DFT results

VBiSe4 (P-6m2, no. 187) by r2SCAN meta-GGA → density of states within about 0.2 eV of the Fermi level 0.450 states/eV per atom, spin polarisation near the Fermi level 22.85 %, largest spin moment on one atom 1.270 μB
NiPt2ZrGe4 (Pm, no. 6), +2% uniaxial strain along [010] by GGA-PBE → density of states within about 0.2 eV of the Fermi level 0.518 states/eV per atom, energy relative to the unstrained cell 1.697 meV/atom, uniaxial stress, positive in tension 1.467 GPa
cubic barium difluoride, -1% biaxial strain in the (110) plane by HSE06@PBE → calculated band gap 8.67 eV; vs measured: unstrained BaF2 (cubic fluorite, Fm-3m): band gap 11.0 eV
Ti3ZrO8 (C222, no. 21), -3% uniaxial strain along [001] by GGA-PBEsol → lattice constant a 5.476 Å, lattice constant b 10.03 Å, lattice constant c 5.252 Å, density 4.180 g/cm³, mean distance to the nearest neighbour 1.929 Å, shortest distance from Zr to its first shell of neighbours 2.033 Å
gadolinium hexaboride (GdB6) (Pm-3m, no. 221) by DFT-LDA (remark: doubtful) → density of states within about 0.2 eV of the Fermi level 0.118 states/eV per atom, spin polarisation near the Fermi level 7.78 %
Sn3SiO8 (P2/m, no. 10), at 20 GPa by CHGNet 0.3.0 (machine-learned potential) → volume 10.3 Å³ per atom
HfTa4C5 (R-3m), -1% biaxial strain in the (0001) plane by GGA-PBEsol → strain normal to the (0001) plane 0.733 %
cubic SrSnO3 (Pm-3m), +2% uniaxial strain along [001], other dimensions held by GGA-PBEsol → mean electronic relative permittivity 4.692, long-wavelength refractive index (mean over directions) 2.166
InAlO3 (R3c) by GGA-PBE → formation energy -2.24 eV per atom
Mn2VSr3O9 (R-3m, no. 166) by PBE+U → volume 12.8 Å³ per atom
GaIn2ScN4 (Cmmm, no. 65), +2.4% biaxial strain in the (001) plane by GGA-PBE (remark: doubtful: the gap is so narrow that the bands may be inverted) → electron effective mass 0.09 electron masses
SnHg2BaSe4 (I222, no. 23) by WC (remark: doubtful: the gap is so narrow that the bands may be crossed or inverted) → calculated band gap 0.04 eV